Computed values

When a Ga atom (bonded to 4 O; 3.07 Å from the defect) at an O vacancy holding one H (charge +1; as H on metal; the missing O was bonded to 1 In, 1 Ga and 1 Zn; nearest metals Zn at 2.0 Å, Ga at 2.0 Å, In at 2.5 Å, Ga at 2.7 Å and Ga at 3.1 Å) in am-InGaZnO4 is calculated with DFT-r2SCAN (remark: such values missed their lab check; a learned potential made the glass), the nuclear quadrupole coupling constant C_Q of ⁷¹Ga is 18.6 MHz and the electric field gradient asymmetry parameter is 0.36.